First-principles data

Formula & Space group & System & Theory & Rise of the phonon-limited resistivity with temperature at 300 K in r2SCAN, with any correction for spin-orbit coupling [% per K] \\
\hline
rhombohedral VW7 & #166 & - & Ziman's formula (on r2SCAN's electron-phonon coupling, with PBEsol's spin-orbit correction) & 0.379 \\
orthorhombic Hf3GeN & #63 & - & Ziman's formula (on r2SCAN's electron-phonon coupling, with PBEsol's spin-orbit correction) & 0.383 \\
tetragonal La4GeTe3 & #139 & - & Ziman's formula (on r2SCAN's electron-phonon coupling, with PBEsol's spin-orbit correction) & 0.347 \\
cubic PtGe2 & #225 & spin-orbit: if heavy & Ziman's formula (on r2SCAN's electron-phonon coupling, with PBEsol's spin-orbit correction) & 0.348 \\
orthorhombic Hf3NiN & #63 & - & Ziman's formula (on r2SCAN's electron-phonon coupling, with PBEsol's spin-orbit correction) & 0.374 \\
orthorhombic La4Ir3Ge & #25 & - & Ziman's formula (on r2SCAN's electron-phonon coupling, with PBEsol's spin-orbit correction) & 0.342 \\
Pd8In2Te & P4/mmm & - & Ziman's formula (on r2SCAN's electron-phonon coupling, with PBEsol's spin-orbit correction) & 0.348 \\
orthorhombic ZrTa3C4 & #65 & spin-orbit: if heavy & Ziman's formula (on r2SCAN's electron-phonon coupling, with PBEsol's spin-orbit correction) & 0.408 \\
TaW7 & Im-3m & spin-orbit: if heavy & Ziman's formula (on r2SCAN's electron-phonon coupling, with PBEsol's spin-orbit correction) & 0.369 \\
rhombohedral Sc2SiTe & #166 & - & Ziman's formula (on r2SCAN's electron-phonon coupling, with PBEsol's spin-orbit correction) & 0.394 \\
monoclinic Y5TeS5 & #12 & - & Ziman's formula (on r2SCAN's electron-phonon coupling, with PBEsol's spin-orbit correction) & 0.360 \\
tetragonal Th2In & #140 & - & Ziman's formula (on r2SCAN's electron-phonon coupling, with PBEsol's spin-orbit correction) & 0.340 \\
epsilon-Hf3N2 & - & - & Ziman's formula (on r2SCAN's electron-phonon coupling, with PBEsol's spin-orbit correction) & 0.411 \\
BaHg2Sn2 & C2/m & - & Ziman's formula (on r2SCAN's electron-phonon coupling, with PBEsol's spin-orbit correction) & 0.339 \\
rhombohedral MgSn2As2 & #166 & - & Ziman's formula (on r2SCAN's electron-phonon coupling, with PBEsol's spin-orbit correction) & 0.350 \\
tetragonal AuInAl & #129 & - & Ziman's formula (on r2SCAN's electron-phonon coupling, with PBEsol's spin-orbit correction) & 0.362 \\
orthorhombic LaSn2 & #65 & - & Ziman's formula (on r2SCAN's electron-phonon coupling, with PBEsol's spin-orbit correction) & 0.342 \\
monoclinic CuNbTe2 & #11 & - & Ziman's formula (on r2SCAN's electron-phonon coupling, with PBEsol's spin-orbit correction) & 0.351 \\
monoclinic Sr3Cu4Sb4 & #12 & - & Ziman's formula (on r2SCAN's electron-phonon coupling, with PBEsol's spin-orbit correction) & 0.346 \\
Ta4C3 & R3m & - & Ziman's formula (on r2SCAN's electron-phonon coupling, with PBEsol's spin-orbit correction) & 0.421 \\
hexagonal BiSc3Te2 & #194 & spin-orbit: if heavy & Ziman's formula (on r2SCAN's electron-phonon coupling, with PBEsol's spin-orbit correction) & 0.364 \\